Simulation summary

Within r²SCAN molecular dynamics, the recoil ejection of S from the surface of initially bare Mo(110), then modified (added S: 7.2 per nm²) (kick along the outward normal to the S atom, which has 4 S-Mo bonds to the surface and lies 0.01 Å below the highest atom, 0.84 nm² cell at 0 K, one trajectory after a recoil of 6.345 eV) is found to have a kinetic energy of the S along the normal (at 8.87 fs) of 5.01 eV, a kinetic energy of the S along the normal (at 19.83 fs) of 2.88 eV, a kinetic energy of the S along the normal (at 35.2 fs) of 1.30 eV, a kinetic energy of the S along the normal (at 53.36 fs) of 0.72 eV and a kinetic energy of the S along the normal (at 83.08 fs) of 0.40 eV.